First-principles data

[HSE06] Ba4PoI4 (space group C2/m), Te substituting for I (5-fold site), 1 in 12 (remark: doubtful: it includes the strain energy of another functional's geometry): substitution energy = -0.9 eV
[HSE06] PdAgZn2 (space group P4/mmm), Au substituting for Pd, 1 in 8 (remark: doubtful: it includes the strain energy of another functional's geometry): substitution energy = 1.0 eV
[PBEsol] SrAuCuSi2 (space group I-4m2), Zn substituting for Cu, 1 in 5: substitution energy = 0.0 eV
[SCAN+rVV10] Hf4ZrS8Te2 (space group P3m1, No. 156), Se at the S position (Se_{S}) (site 2 of 8), 1/24 substitution (remark: doubtful: it includes the strain energy of another functional's geometry): substitution energy = 0.5 eV
[LDA] Cu2Sn (space group P4/nmm), Bi substituting for Sn, 1 in 8 (remark: doubtful: it includes the strain energy of another functional's geometry): substitution energy = 0.5 eV
[HSE06] Cd2ZnTe3 (space group Cc), S substituting for Te (site 2 of 3), 1 in 18 (remark: doubtful: it includes the strain energy of another functional's geometry): substitution energy = -0.2 eV
[r2SCAN] ScTaRuFe (space group F-43m, No. 216), Hf at the Ta position (Hf_{Ta}), 1/8 substitution: substitution energy = -0.5 eV
[HSE06] SrBiO2Br (space group P21/m, No. 11), Ti at the Bi position (Ti_{Bi}), 1/6 substitution: substitution energy = -3.7 eV
[PBEsol] BaAl2S2Se2 (space group Cccm, No. 66), P at the S position (P_{S}), 1/8 substitution: substitution energy = 2.9 eV
[TM] K2HfTaO6 (space group Fm-3m, No. 225), Y at the K position (Y_{K}), 1/8 substitution (remark: doubtful: it includes the strain energy of another functional's geometry): substitution energy = -7.0 eV
[PET-OMat-S (machine-learned potential)] Na3TeH (space group P63/mmc, No. 194), I at the Te position (I_{Te}), 1/6 substitution: substitution energy = 0.6 eV
[PET-OMat-S (machine-learned potential)] Mo3SnS4Se4 (space group P3m1), P substituting for S (site 2 of 4), 1 in 12 (remark: doubtful: it includes the strain energy of another functional's geometry): substitution energy = 1.3 eV
[r2SCAN+D3(BJ)-ATM] WSTe (space group F-43m), As substituting for S, 1 in 16 (remark: doubtful: the cells may differ in a second way, such as a distortion that only some of them made, so their differences needn't come from the stated change): substitution energy = 1.4 eV
[r2SCAN] NiCu2Al (space group P4/mmm, No. 123), Hg at the Al position (Hg_{Al}), 1/8 substitution: substitution energy = 1.9 eV
[MACE-MPA-0 (machine-learned potential)] CuSn2 (space group Fm-3m, No. 225), Sb at the Sn position (Sb_{Sn}), 1/16 substitution: substitution energy = 0.1 eV
[SevenNet-0 (machine-learned potential)] InAl4P2As3 (space group I-4m2, No. 119), Zn at the In position (Zn_{In}), 1/5 substitution: substitution energy = -0.2 eV
[r2SCAN] Ta2MoZn (space group P4/mmm), Ga substituting for Zn, 1 in 8: substitution energy = -0.6 eV
[HSE06] Ge3SiC (space group C2/m), B substituting for C, 1 in 6: substitution energy = -1.4 eV
[r2SCAN] AlTaC2 (space group P3m1), Si substituting for Al, 1 in 9: substitution energy = 0.5 eV
[HSE06] L12 Pt3Sn (space group Pm-3m, No. 221), Ge at the Pt position (Ge_{Pt}), 1/24 substitution: substitution energy = 1.8 eV
[r2SCAN+SOC] Cu2HgSnS2Te2 (space group Fmm2), Ga substituting for Hg, 1 in 4 (remark: doubtful: it includes the strain energy of another functional's geometry): substitution energy = -0.4 eV
[WC] cadmium orthostannate (space group Pbam, No. 55), Ni at the Sn position (Ni_{Sn}), 1/4 substitution (remark: doubtful: it includes the strain energy of another functional's geometry): substitution energy = 3.6 eV
[SevenNet-0 (machine-learned potential)] Bi2SSeI2, Cl at the I position (Cl_{I}) (site 2 of 2) in a sheet, 1/12 substitution: substitution energy = -0.6 eV
[r2SCAN+D3(BJ)] Ti4O5 (space group I4/m), H substituting for O (4-fold site), 1 in 20: substitution energy = 5.7 eV